DFT results

aqueous cleavage of the Si-O bond of Si(OH)2-O in the ring Si(OH)2O(SiH2O)4 (a cluster model of SiO2) by OH⁻ with N(CH3)4⁺, 3 further explicit waters, etchant at 1 mol/L, its parts already together, associative path by LC-ωPBE-D3(BJ)/SMD//B3LYP-D4 (remark: this method missed its lab check) => Gibbs free energy barrier at 25 °C (largest rise from the reactants or any preceding minimum) 70.6 kJ mol⁻¹, common logarithm of the transition-state theory (TST) rate per bond per second with 1 molar pre-associated etchant at 25 °C 0.4
Si–F bond scission via acid hydrolysis with H3O⁺(aq) in the post-halogen-etch silicon model cluster Si(SiH3)3–F, 4 further explicit waters, etchant at 1 mol/L, associative path by r2SCAN-D4/SMD//B3LYP-D4 (remark: this method missed its lab check; rough, as its top isn't a saddle; probably too high, as the hydronium must stay beside the bond) => Gibbs free energy barrier at 25 °C (largest rise from the reactants or any preceding minimum) 77.3 kJ mol⁻¹, log10(k_Eyring/s⁻¹) per bond at 25 °C with 1 mol/L etchant -0.7
the aqueous cleavage of the Ge-O bond of Ge(OH)-OGeOH (a cluster model of GeO) by HF2⁻, 3 further explicit waters, etchant at 1 mol/L, associative path by PBE0-D3(BJ)/SMD//B3LYP-D4 (remark: this method missed its lab check) => Gibbs energy of activation at 25 °C taken as the largest increase from the reactants or any preceding minimum on or off the reaction path 54.4 kJ mol⁻¹, log10(k_Eyring/s⁻¹) per bond at 25 °C with 1 mol/L etchant 3.3
aqueous reaction SiF3-N(SiH3)2 + OH⁻ (Si–N scission, SiN_x cluster model), no further explicit waters, etchant at 1 mol/L, associative path by r2SCAN-D4/SMD//B3LYP-D4 (remark: this method missed its lab check; with so few waters the barrier may be far off; ωB97M-V's Si-N barriers are far below those from measured etch rates) => Gibbs free energy barrier at 25 °C (largest rise from the reactants or any preceding minimum) 86.9 kJ mol⁻¹, log10(k_Eyring/s⁻¹) per bond at 25 °C with 1 mol/L etchant -2.4